Simulation summary

clean Cu(111) surface versus an a-HfO2 surface with 6.7 OH groups per nm², initial uptake of (cyclopentadienyl)tris(dimethylamido)hafnium after the inhibitor pyridine (100 Pa; a layer with a one-molecule gap in each cell wherever it stays), under 10 Pa of precursor by transition-state theory on r²SCAN+rVV10 (no better than guessing on published processes) (remark: this method missed its lab check on sticking probabilities; first steps on ideal surfaces, not a film's selectivity; one patch of a glass that a learned potential made; this approach missed its lab check on selectivity; uptake on Cu(111) is rough) -> log10 of the uptake rate on Cu(111) over that on HfO2 (150 °C) -13.5, log10 of the uptake rate on Cu(111) over that on HfO2 (250 °C) -12.1, log10 of the uptake rate on Cu(111) over that on HfO2 (350 °C) -0.8